Zr3Se4Te2, sheet by HISS → calculated largest gap near E_F 0.879 eV, calculated E_LUMO − E_HOMO 0.879 eV
Mg₂AgInSe₄ (I4̄2m), point defect Ga_In, 1 in every 5 substituted by PET-OMat-S (machine-learned potential) → substitution energy E_sub -0.08 eV
Hf₃Si₂ (P4/mbm), point defect Cd_Hf (4-fold site), doped with 8.33% cadmium by HSE06 hybrid DFT → density of electronic states g(E) within roughly 0.4 eV on either side of the Fermi level 0.386 states/eV per atom
Au₂CuSn₃ (P6₃22) by HSE06 hybrid DFT → calculated VBM–CBM gap 0.00 eV
YInSe₃ (R3̄), neutral point defect Vac_In, simulation box of 30 atoms by r2SCAN meta-GGA → average outward displacement of the defect's nearest neighbors 0.034 Å, largest displacement magnitude among host-lattice atoms 0.171 Å
In₂GaSe₂S (P3m1), neutral point defect Vac_Se (site 3 of 4), simulation box of 36 atoms by HISS → calculated largest gap near E_F 1.397 eV, calculated E_LUMO − E_HOMO 1.397 eV
Pd₆Ge₂S (P6̄2m), (101̄0) surface plane, 17.9 Å thick by r2SCAN meta-GGA → workfunction 4.68 eV
Cs₂PtTe₂ (C2/m) by DFT (PBEsol) → volume per atom 37.0 Å^3/atom